Formula	Case	Theory	Remark	¹⁷O C_Q [MHz]
amorphous InGaZnO4 of low density (4.75 g/cm³)	O atom (bonded to 2 In and 2 Zn; 3.12 Å from the defect) at interstitial H (charge -1; as H on metal; nearest metals In at 1.9 Å, In at 2.1 Å, In at 2.8 Å, In at 2.8 Å and Zn at 2.9 Å)	LAK on r²SCAN geometries	such values missed their lab check; a learned potential made the glass; the structure isn't a minimum in HSE06; usually not the lowest form at this charge; the sign means little, as η is near 1	1.86